{"compound": "gas-phase reaction TiH(NMe2)3 → Ti(NMe2)3 + H", "method": "PBE0-D3(BJ)", "Ti-H distance to the leaving ligand in the reactant [Å]": 1.736, "total Wiberg-Mayer bond order to the leaving ligand": 0.77, "relaxed force constant of the bond that breaks [N/m]": 151, "Bader charge on the leaving ligand in the reactant [e]": -0.55, "electronic dissociation energy to unrelaxed fragments [kJ/mol]": 304}